Simulation summary

Task: estimate the r2SCAN+rVV10 result for arsenic trioxide (C2).
Answer: elastic constant (C46) -2.8 GPa

Task: estimate the DFT-r2SCAN result for Fe7Co (C2/m).
Answer: nearest neighbours (Fe–Co) 2.44 Å and nearest neighbours (Fe–Fe) 2.45 Å

Task: estimate the DFT-r2SCAN result for CuFeRh4Se8 (F-43m).
Answer: largest spin moment within a sphere 3.36 μB

Q: What does r2SCAN+rVV10 give for C22H24Cd2N6O14 (P-1)?
A: The formation energy is -0.51 eV/atom.